## triclinic C10H20MnO12 (space group P-1)
r2SCAN+U+rVV10 results
O 2p electron count per atom (filled states): 4.8
O 2p-band center vs. VBM (occupied states): -4.96 eV

## monoclinic Ga3ZnCa3 (space group C2/m)
r²SCAN results
interband contribution to ε_2 at 0.5 eV: 56
interband contribution to ε_2 at 0.75 eV: 30
interband contribution to ε_2 at 1 eV: 20
interband contribution to ε_2 at 1.25 eV: 20
interband contribution to ε_2 at 1.5 eV: 25
interband contribution to ε_2 at 2 eV: 17

## tetragonal Rh2CaSrN2 (space group P-4m2)
r²SCAN results
g(E_F): 0.39 per eV per atom

## ScHfIr2 (space group I4/mmm)
r²SCAN results
remark: metallic, and in good metals electrons carry most of the heat
κ_e at 300 K (Wiedemann–Franz, PBEsol): 62 W m⁻¹ K⁻¹
ratio of bulk modulus to shear modulus: 2.55
v_l: 4.56 km s⁻¹
transverse speed of sound: 2.31 km s⁻¹
Debye sound velocity v_D: 2.59 km s⁻¹
Debye temperature T_D: 300 K
minimum lattice contribution to the thermal conductivity: 0.77 W m⁻¹ K⁻¹

## tetragonal TaBaO2N (space group P4/mmm)
r2SCAN shifted to the HSE06 gap results
n(0): 2.63
high-frequency relative permittivity: 6.92
refractive index at a wavelength of 589 nm: 3.16
birefringence in the long-wavelength limit: 0.741
birefringence Δn at 589 nm: 1.528
direct-transition absorption onset at α = 1 × 10⁴ cm⁻¹: 1.79 eV

## In2SnSe3 (space group P21/m)
r2SCAN+rVV10 shifted to the HSE06 gap results
theoretical onset–gap separation (E_onset − E_gap): 0.12 eV
direct-transition absorption onset at α = 10 × 10⁴ cm⁻¹: 1.44 eV
α_dir(589 nm): 24 per μm
ideal solar cell efficiency η (thickness L = 0.5 μm, direct absorption): 24.4 %

## monoclinic CuBiTeO6 (space group P2/c)
r²SCAN results
conduction-band effective mass: 4.50 m₀

## monoclinic C6H8Cl4N4Pd (space group P21/c)
r2SCAN+rVV10 results
dE_g/dP: -21.3 meV/GPa
theoretical band gap volume deformation potential: 0.41 eV
theoretical logarithmic volume derivative of the minimum direct bandgap: 0.36 eV
K: 19.0 GPa

## orthorhombic CrGaNiO4 (space group Imma)
r2SCAN+U results
main component V_zz of the EFG tensor at Ni: 2.66 ×10²¹ V/m²
Ni-site field-gradient asymmetry parameter: 0.04
size of the Ni NMR quadrupolar coupling C_Q: 10.4 MHz
highest nuclear quadrupole resonance frequency of nickel: 5.22 MHz
main component V_zz of the EFG tensor at Ga: 1.56 ×10²¹ V/m²
Ga-site field-gradient asymmetry parameter: 0.84

## tetragonal AgMoZr6 (space group I4/mmm)
r²SCAN results
interband contribution to ε_2 at 0.5 eV: 85
interband contribution to ε_2 at 0.75 eV: 62
interband contribution to ε_2 at 1 eV: 45
interband contribution to ε_2 at 1.25 eV: 35
interband contribution to ε_2 at 1.5 eV: 33
interband contribution to ε_2 at 2 eV: 25

## tetragonal PdSb2O4 (space group P4/ncc)
r²SCAN results
main component V_zz of the EFG tensor at Sb: -36.1 ×10²¹ V/m²
Sb-site field-gradient asymmetry parameter: 0.47
size of the Sb NMR quadrupolar coupling C_Q: 474 MHz
highest nuclear quadrupole resonance frequency of antimony: 137 MHz
main component V_zz of the EFG tensor at O: -8.90 ×10²¹ V/m²
O-site field-gradient asymmetry parameter: 0.23

## cubic ordered Sr0.5Ca0.5Pd2 (space group F-43m)
r²SCAN results
remark: metallic, and in good metals electrons carry most of the heat
ratio of bulk modulus to shear modulus: 2.70
v_l: 4.30 km s⁻¹
transverse speed of sound: 2.14 km s⁻¹
Debye sound velocity v_D: 2.40 km s⁻¹
Debye temperature T_D: 266 K
minimum lattice contribution to the thermal conductivity: 0.66 W m⁻¹ K⁻¹

## trigonal Pd2CaSrAs2 (space group P-3m1)
r²SCAN results
Drude plasma frequency: 4.88 eV
root-mean-square Fermi velocity: 5.51 ×10⁵ m/s
interconnect figure of merit ρλ: 15.0 ×10⁻¹⁶ Ω m²
smallest intraband plasma frequency: 1.22 eV
max. plasma freq.: 5.91 eV
resistivity scaling figure of merit ρλ for the best axis: 10.9 ×10⁻¹⁶ Ω m²

## hexagonal ZnZr4C2S (space group P-6m2)
r²SCAN results
interband contribution to ε_2 at 3 eV: 11
interband contribution to ε_2 at 5 eV: 7.9

## monoclinic Nb2RbPS10 (space group Pc)
HSE results
theoretical minimum vertical gap between the valence and conduction bands: 2.52 eV
theoretical band gap with SOC: 2.51 eV

## TlPrMo2O8 (space group Pbcn)
r²SCAN results
hole effective mass along a: 2.2 m₀
c-axis hole effective mass: 4.2 m₀

## monoclinic C20H28MgNa2O26 (space group C2/m)
r2SCAN+rVV10 results
n-type DOS effective mass: 7.0 m₀
conduction-band effective DOS at 300 K: 4.6e+20 cm⁻³
energy separation to the next conduction band: 0.34 eV
hole mass: 4.5 m₀
valence band DOS mass: 8.3 m₀
effective DOS N_v (T = 300 K): 6e+20 cm⁻³

## tetragonal BiBa4P (space group P4/mmm)
r2SCAN+rVV10 results
size of the Bi NMR quadrupolar coupling C_Q: 20.0 MHz
highest nuclear quadrupole resonance frequency of bismuth: 3.33 MHz
main component V_zz of the EFG tensor at P: 0.18 ×10²¹ V/m²
P-site field-gradient asymmetry parameter: 0.00

## monoclinic Ga3V4Hf2C3 (space group C2/c)
r²SCAN results
volume: 13 Å³ per atom

## monoclinic PuCa2BaCl8 (space group P2/m)
r2SCAN+rVV10 results
conduction-band effective mass: 0.80 m₀

## monoclinic NdSbO4 (space group P21/c)
r²SCAN results
remark: 4f levels left out
dE_g/dP: 35.5 meV/GPa
theoretical band gap volume deformation potential: -5.46 eV
theoretical logarithmic volume derivative of the minimum direct bandgap: -5.16 eV
K: 154 GPa

## tetragonal NiNbHf2 (space group P4/mmm)
r²SCAN results
resistivity × MFP, worst axis: 19.1 ×10⁻¹⁶ Ω m²

## Ag4Bi3InS8 (space group R-3m)
r²SCAN results
theoretical band gap: 0.0 eV

## LaPd6Te2 (space group I4mm)
r²SCAN results
Drude plasma frequency: 3.03 eV
root-mean-square Fermi velocity: 4.28 ×10⁵ m/s
interconnect figure of merit ρλ: 24.4 ×10⁻¹⁶ Ω m²
smallest intraband plasma frequency: 2.55 eV
max. plasma freq.: 3.24 eV
resistivity scaling figure of merit ρλ for the best axis: 21.0 ×10⁻¹⁶ Ω m²